{"formula": "Zr2RhGe2", "sg": "P4/mbm", "xc": "r2SCAN meta-GGA", "elastic constant (C11) [GPa]": 268, "elastic constant (C12) [GPa]": 112, "elastic constant (C13) [GPa]": 114, "elastic constant (C33) [GPa]": 232, "elastic constant (C44) [GPa]": 106, "elastic constant (C66) [GPa]": 106}
{"formula": "Sr5In2", "sg": "Ibam", "xc": "r2SCAN meta-GGA", "elastic constant (C44) [GPa]": 17.0, "elastic constant (C55) [GPa]": 14.6, "elastic constant (C66) [GPa]": 16.4}
{"formula": "beta-Be(OH)2", "xc": "r2SCAN meta-GGA", "elastic constant (C44) [GPa]": 51.8, "elastic constant (C55) [GPa]": 61.4, "elastic constant (C66) [GPa]": 35.1}
{"formula": "MnV3(PO4)4", "sg": "Pm", "xc": "r²SCAN+U", "elastic constant (C11) [GPa]": 129, "elastic constant (C12) [GPa]": 15.5, "elastic constant (C13) [GPa]": 54.2, "elastic constant (C22) [GPa]": 153, "elastic constant (C23) [GPa]": 6.5, "elastic constant (C33) [GPa]": 152}
{"formula": "Cs2KInSb2", "sg": "Ibam", "xc": "r²SCAN+rVV10", "elastic constant (C44) [GPa]": 4.2, "elastic constant (C55) [GPa]": 12.8, "elastic constant (C66) [GPa]": 4.7}
{"formula": "SrBi6O4(PO4)4", "sg": "P-1", "xc": "r2SCAN meta-GGA", "elastic constant (C45) [GPa]": 7.0, "elastic constant (C46) [GPa]": 3.7, "elastic constant (C56) [GPa]": 6.3}
{"formula": "Ba6Nb5S17", "sg": "P1", "xc": "r²SCAN+rVV10", "elastic constant (C44) [GPa]": 20.5, "elastic constant (C55) [GPa]": 20.3, "elastic constant (C66) [GPa]": 25.8, "elastic constant (C14) [GPa]": 7.0, "elastic constant (C15) [GPa]": 0.1, "elastic constant (C16) [GPa]": 2.7}
{"formula": "ScCl3·6H2O", "sg": "P2_1/c", "xc": "r²SCAN+rVV10", "elastic constant (C44) [GPa]": 7.5, "elastic constant (C55) [GPa]": 7.3, "elastic constant (C66) [GPa]": 12.4, "elastic constant (C15) [GPa]": 2.3, "elastic constant (C25) [GPa]": 0.9, "elastic constant (C35) [GPa]": -2.3}
{"formula": "Zn2Mn2Nb2O9", "sg": "P-3c1", "xc": "r²SCAN+U", "elastic constant (C11) [GPa]": 251, "elastic constant (C12) [GPa]": 130, "elastic constant (C13) [GPa]": 91.2, "elastic constant (C33) [GPa]": 231, "elastic constant (C44) [GPa]": 38.1, "elastic constant (C14) [GPa]": -10.6}
{"formula": "YBe2B4O8(BO3)", "sg": "Pna2_1", "xc": "r2SCAN meta-GGA", "elastic constant (C11) [GPa]": 188, "elastic constant (C12) [GPa]": 73.0, "elastic constant (C13) [GPa]": 86.8, "elastic constant (C22) [GPa]": 266, "elastic constant (C23) [GPa]": 52.9, "elastic constant (C33) [GPa]": 171}
{"formula": "ordered In0.375Ga0.625", "sg": "P4/mmm", "xc": "r2SCAN meta-GGA", "remark": "elastically unstable", "elastic constant (C11) [GPa]": 56.2, "elastic constant (C12) [GPa]": 44.1, "elastic constant (C13) [GPa]": 47.8, "elastic constant (C33) [GPa]": 54.3, "elastic constant (C44) [GPa]": 2.5, "elastic constant (C66) [GPa]": -2.4}
{"formula": "Hf4Rh3Zn", "sg": "I4/mmm", "xc": "r2SCAN meta-GGA", "elastic constant (C11) [GPa]": 234, "elastic constant (C12) [GPa]": 115, "elastic constant (C13) [GPa]": 118, "elastic constant (C33) [GPa]": 181, "elastic constant (C44) [GPa]": 40.2, "elastic constant (C66) [GPa]": 45.9}
{"formula": "Mg4MnPt5", "sg": "P4/mmm", "xc": "r2SCAN meta-GGA", "elastic constant (C11) [GPa]": 251, "elastic constant (C12) [GPa]": 67.4, "elastic constant (C13) [GPa]": 120, "elastic constant (C33) [GPa]": 185, "elastic constant (C44) [GPa]": 91.3, "elastic constant (C66) [GPa]": 64.3}
{"formula": "RbAuBr2Cl", "sg": "C2/m", "xc": "r²SCAN+rVV10", "elastic constant (C46) [GPa]": -4.1}
{"formula": "HoMnB4", "sg": "Pbam", "xc": "r2SCAN meta-GGA", "elastic constant (C44) [GPa]": 192, "elastic constant (C55) [GPa]": 196, "elastic constant (C66) [GPa]": 234}
{"formula": "Ag2CuInS4", "sg": "I-4", "xc": "r2SCAN meta-GGA", "elastic constant (C11) [GPa]": 77.7, "elastic constant (C12) [GPa]": 68.8, "elastic constant (C13) [GPa]": 63.2, "elastic constant (C33) [GPa]": 69.9, "elastic constant (C44) [GPa]": 16.9, "elastic constant (C66) [GPa]": 24.9}